Computed values

Crystal	Space group	Case	Theory	Remark	Result
GaAs (gallium arsenide)	-	Ir interstitial defect (Irᵢ), net magnetization 1 μB (q = +2), 2 μB (q = +1)	DFT-r2SCAN	the spin is unsure; such values missed their lab check	Franck–Condon relaxation energy in charge state +2 after a vertical transition from charge state +1 0.08 eV; Huang–Rhys factor for lattice relaxation after the charge-state change +1 → +2, evaluated in charge state +2 5.6; effective phonon frequency ħΩ for charge state +2 in the +2/+1 configuration coordinate diagram 13 meV; Franck–Condon relaxation energy in charge state +1 after a vertical transition from charge state +2 0.09 eV; Huang–Rhys factor for lattice relaxation after the charge-state change +2 → +1, evaluated in charge state +1 5.8; effective phonon frequency ħΩ for charge state +1 in the +2/+1 configuration coordinate diagram 14 meV
diamond cubic Si	Fd-3m	interstitial Tc, net spin 1 μB at charge 0 and 2 μB at charge -1	HISS	such values missed their lab check	Franck–Condon relaxation energy in charge state 0 after a vertical transition from charge state -1 0.02 eV; Huang–Rhys factor for lattice relaxation after the charge-state change -1 → 0, evaluated in charge state 0 0.65; effective phonon frequency ħΩ for charge state 0 in the 0/-1 configuration coordinate diagram 29 meV; Franck–Condon relaxation energy in charge state -1 after a vertical transition from charge state 0 0.02 eV; Huang–Rhys factor for lattice relaxation after the charge-state change 0 → -1, evaluated in charge state -1 0.65; effective phonon frequency ħΩ for charge state -1 in the 0/-1 configuration coordinate diagram 29 meV
InGaZnO4	P2/m	P on O's site, with its cations ordered, on the O site with 3 In + 1 Zn neighbours at a mean 2.12 Å, net spin 1 μB at charge +4 and 0 μB at charge +3	DFT-HSE06	it has rearranged away from the named sites; one charge is never the lowest (negative U); an unsure charge correction; from an extrapolated curve; such values missed their lab check	Franck–Condon relaxation energy in charge state +3 after a vertical transition from charge state +4 1.03 eV
ZnO (zinc oxide)	-	O-site N (NO), net magnetization 1 μB (q = 0), 0 μB (q = -1)	DFT-r2SCAN	this level is far from its measurements; such values missed their lab check	Franck–Condon relaxation energy in charge state 0 after a vertical transition from charge state -1 0.44 eV; Huang–Rhys factor for lattice relaxation after the charge-state change -1 → 0, evaluated in charge state 0 13; effective phonon frequency ħΩ for charge state 0 in the 0/-1 configuration coordinate diagram 23 meV; Franck–Condon relaxation energy in charge state -1 after a vertical transition from charge state 0 0.52 eV; Huang–Rhys factor for lattice relaxation after the charge-state change 0 → -1, evaluated in charge state -1 16; effective phonon frequency ħΩ for charge state -1 in the 0/-1 configuration coordinate diagram 25 meV
wurtzite AlN	P63mc	vacancy of Al, net spin 2 μB at charge -1 and 1 μB at charge -2	DD-r2SCAN	such values missed their lab check	Franck–Condon relaxation energy in charge state -1 after a vertical transition from charge state -2 0.79 eV; Huang–Rhys factor for lattice relaxation after the charge-state change -2 → -1, evaluated in charge state -1 12; effective phonon frequency ħΩ for charge state -1 in the -1/-2 configuration coordinate diagram 57 meV; Franck–Condon relaxation energy in charge state -2 after a vertical transition from charge state -1 0.83 eV; Huang–Rhys factor for lattice relaxation after the charge-state change -1 → -2, evaluated in charge state -2 12; effective phonon frequency ħΩ for charge state -2 in the -1/-2 configuration coordinate diagram 61 meV
low quartz (silica)	-	Si-site Ir (IrSi), net magnetization 2 μB (q = -3), 1 μB (q = -4)	DD-r2SCAN	the spin is unsure; an unsure charge correction; such values missed their lab check	Franck–Condon relaxation energy in charge state -3 after a vertical transition from charge state -4 1.06 eV; Huang–Rhys factor for lattice relaxation after the charge-state change -4 → -3, evaluated in charge state -3 26; effective phonon frequency ħΩ for charge state -3 in the -3/-4 configuration coordinate diagram 31 meV; Franck–Condon relaxation energy in charge state -4 after a vertical transition from charge state -3 1.09 eV; Huang–Rhys factor for lattice relaxation after the charge-state change -3 → -4, evaluated in charge state -4 28; effective phonon frequency ħΩ for charge state -4 in the -3/-4 configuration coordinate diagram 30 meV
4H-silicon carbide	P6₃mc	Si-site Mo (MoSi), Si(k) site, total magnetization 1 μ_B (q = +1) and 2 μ_B (q = 0)	DD-r2SCAN	such values missed their lab check	Franck–Condon relaxation energy in charge state +1 after a vertical transition from charge state 0 0.34 eV; Huang–Rhys factor for lattice relaxation after the charge-state change 0 → +1, evaluated in charge state +1 4.0; effective phonon frequency ħΩ for charge state +1 in the +1/0 configuration coordinate diagram 76 meV; Franck–Condon relaxation energy in charge state 0 after a vertical transition from charge state +1 0.34 eV; Huang–Rhys factor for lattice relaxation after the charge-state change +1 → 0, evaluated in charge state 0 4.0; effective phonon frequency ħΩ for charge state 0 in the +1/0 configuration coordinate diagram 75 meV
monoclinic ZrO2	P21/c	interstitial F, net spin 1 μB at charge 0 and 0 μB at charge -1, in a metastable form at charge -1	DD-r2SCAN	such values missed their lab check	Franck–Condon relaxation energy in charge state 0 after a vertical transition from charge state -1 1.59 eV; Huang–Rhys factor for lattice relaxation after the charge-state change -1 → 0, evaluated in charge state 0 45; effective phonon frequency ħΩ for charge state 0 in the 0/-1 configuration coordinate diagram 31 meV; Franck–Condon relaxation energy in charge state -1 after a vertical transition from charge state 0 1.87 eV; Huang–Rhys factor for lattice relaxation after the charge-state change 0 → -1, evaluated in charge state -1 49; effective phonon frequency ħΩ for charge state -1 in the 0/-1 configuration coordinate diagram 35 meV
wurtzite GaN	P63mc	Rh on Ga's site, net spin 2 μB at charge 0 and 3 μB at charge -1	DFT-r2SCAN	such values missed their lab check	Franck–Condon relaxation energy in charge state 0 after a vertical transition from charge state -1 0.55 eV; Huang–Rhys factor for lattice relaxation after the charge-state change -1 → 0, evaluated in charge state 0 12; effective phonon frequency ħΩ for charge state 0 in the 0/-1 configuration coordinate diagram 40 meV; Franck–Condon relaxation energy in charge state -1 after a vertical transition from charge state 0 0.58 eV; Huang–Rhys factor for lattice relaxation after the charge-state change 0 → -1, evaluated in charge state -1 13; effective phonon frequency ħΩ for charge state -1 in the 0/-1 configuration coordinate diagram 39 meV
monoclinic hafnium oxide	P2₁/c	defect pair of a H interstitial defect and O-site N (Hᵢ–N(O)), on O bonded to 4 Hf at 2.20 Å on average, magnetization 1 μB per cell at charge -1 and 0 μB per cell at charge -2, not the lowest-energy form at charge -1	HISS	one charge is never the lowest (negative U); the pair isn't bound at some charges; such values missed their lab check	Franck–Condon relaxation energy in charge state -1 after a vertical transition from charge state -2 1.87 eV; Franck–Condon relaxation energy in charge state -2 after a vertical transition from charge state -1 2.15 eV
zinc-blende SiGe	-	Si-site Rh (RhSi), ordered-alloy cell, N↑ − N↓ equivalent to 0 μB with defect charge +1 and 1 μB with defect charge 0	DD-r2SCAN	the same atoms are lower as another defect; such values missed their lab check	Franck–Condon relaxation energy in charge state +1 after a vertical transition from charge state 0 0.14 eV; Huang–Rhys factor for lattice relaxation after the charge-state change 0 → +1, evaluated in charge state +1 10; effective phonon frequency ħΩ for charge state +1 in the +1/0 configuration coordinate diagram 13 meV; Franck–Condon relaxation energy in charge state 0 after a vertical transition from charge state +1 0.13 eV; Huang–Rhys factor for lattice relaxation after the charge-state change +1 → 0, evaluated in charge state 0 9.9; effective phonon frequency ħΩ for charge state 0 in the +1/0 configuration coordinate diagram 13 meV
beta-silicon nitride	-	Si-site Ir (IrSi), net magnetization 2 μB (q = -1), 1 μB (q = -2)	HISS	the spin is unsure; such values missed their lab check	Franck–Condon relaxation energy in charge state -1 after a vertical transition from charge state -2 0.86 eV; Huang–Rhys factor for lattice relaxation after the charge-state change -2 → -1, evaluated in charge state -1 34; effective phonon frequency ħΩ for charge state -1 in the -1/-2 configuration coordinate diagram 20 meV; Franck–Condon relaxation energy in charge state -2 after a vertical transition from charge state -1 0.83 eV; Huang–Rhys factor for lattice relaxation after the charge-state change -1 → -2, evaluated in charge state -2 27; effective phonon frequency ħΩ for charge state -2 in the -1/-2 configuration coordinate diagram 25 meV
cubic diamond (carbon)	-	substitutional Hg (HgC), net magnetization 2 μB (q = 0), 1 μB (q = -1)	DD-r2SCAN	the spin is unsure; such values missed their lab check	Franck–Condon relaxation energy in charge state 0 after a vertical transition from charge state -1 0.14 eV; Huang–Rhys factor for lattice relaxation after the charge-state change -1 → 0, evaluated in charge state 0 3.8; effective phonon frequency ħΩ for charge state 0 in the 0/-1 configuration coordinate diagram 38 meV; Franck–Condon relaxation energy in charge state -1 after a vertical transition from charge state 0 0.14 eV; Huang–Rhys factor for lattice relaxation after the charge-state change 0 → -1, evaluated in charge state -1 3.7; effective phonon frequency ħΩ for charge state -1 in the 0/-1 configuration coordinate diagram 38 meV
β-Ga2O3	C2/m	Li on Ga's site, on the Ga site with 4 O neighbours at a mean 1.84 Å, net spin 2 μB at charge 0 and 1 μB at charge -1	DD-r2SCAN	such values missed their lab check	Franck–Condon relaxation energy in charge state 0 after a vertical transition from charge state -1 1.29 eV; Huang–Rhys factor for lattice relaxation after the charge-state change -1 → 0, evaluated in charge state 0 30; effective phonon frequency ħΩ for charge state 0 in the 0/-1 configuration coordinate diagram 37 meV; Franck–Condon relaxation energy in charge state -1 after a vertical transition from charge state 0 1.42 eV; Huang–Rhys factor for lattice relaxation after the charge-state change 0 → -1, evaluated in charge state -1 30; effective phonon frequency ħΩ for charge state -1 in the 0/-1 configuration coordinate diagram 43 meV
HfSiO4	I41/amd	vacancy of Si, net spin 2 μB at charge 0 and 1 μB at charge -1	DFT-HSE06	the same atoms are lower as another defect; such values missed their lab check	Franck–Condon relaxation energy in charge state 0 after a vertical transition from charge state -1 1.31 eV; Huang–Rhys factor for lattice relaxation after the charge-state change -1 → 0, evaluated in charge state 0 38; effective phonon frequency ħΩ for charge state 0 in the 0/-1 configuration coordinate diagram 28 meV; Franck–Condon relaxation energy in charge state -1 after a vertical transition from charge state 0 1.60 eV; Huang–Rhys factor for lattice relaxation after the charge-state change 0 → -1, evaluated in charge state -1 41; effective phonon frequency ħΩ for charge state -1 in the 0/-1 configuration coordinate diagram 35 meV
alpha-Al2O3	R-3c	Sb on Al's site, net spin 0 μB at charge 0 and 1 μB at charge -1	DD-r2SCAN	such values missed their lab check	Franck–Condon relaxation energy in charge state 0 after a vertical transition from charge state -1 1.87 eV; Huang–Rhys factor for lattice relaxation after the charge-state change -1 → 0, evaluated in charge state 0 53; effective phonon frequency ħΩ for charge state 0 in the 0/-1 configuration coordinate diagram 30 meV; Franck–Condon relaxation energy in charge state -1 after a vertical transition from charge state 0 2.26 eV; Huang–Rhys factor for lattice relaxation after the charge-state change 0 → -1, evaluated in charge state -1 74; effective phonon frequency ħΩ for charge state -1 in the 0/-1 configuration coordinate diagram 27 meV
diamond-cubic Ge	Fd-3m	Cu on Ge's site, net spin 1 μB at charge -2 and 0 μB at charge -3	DFT-r2SCAN	one charge would lose its carrier to a band; such values missed their lab check	Franck–Condon relaxation energy in charge state -2 after a vertical transition from charge state -3 0.03 eV; Huang–Rhys factor for lattice relaxation after the charge-state change -3 → -2, evaluated in charge state -2 2.9; effective phonon frequency ħΩ for charge state -2 in the -2/-3 configuration coordinate diagram 11 meV; Franck–Condon relaxation energy in charge state -3 after a vertical transition from charge state -2 0.05 eV; Huang–Rhys factor for lattice relaxation after the charge-state change -2 → -3, evaluated in charge state -3 3.6; effective phonon frequency ħΩ for charge state -3 in the -2/-3 configuration coordinate diagram 13 meV
hexagonal lanthanum oxide	P3̄m1	La-site Zn (ZnLa), net magnetization 1 μB (q = 0), 0 μB (q = -1)	DD-r2SCAN	the same atoms are lower as another defect; such values missed their lab check	Franck–Condon relaxation energy in charge state 0 after a vertical transition from charge state -1 1.06 eV; Huang–Rhys factor for lattice relaxation after the charge-state change -1 → 0, evaluated in charge state 0 38; effective phonon frequency ħΩ for charge state 0 in the 0/-1 configuration coordinate diagram 22 meV; Franck–Condon relaxation energy in charge state -1 after a vertical transition from charge state 0 1.20 eV; Huang–Rhys factor for lattice relaxation after the charge-state change 0 → -1, evaluated in charge state -1 40; effective phonon frequency ħΩ for charge state -1 in the 0/-1 configuration coordinate diagram 25 meV
HfZrO4	Pc	vacancy of Zr, net spin 0 μB at charge -2 and 1 μB at charge -3, in a metastable form at charge -3	DFT-HSE06	a lower electronic state was found; one charge is never the lowest (negative U); from an extrapolated curve; such values missed their lab check	Franck–Condon relaxation energy in charge state -3 after a vertical transition from charge state -2 4.35 eV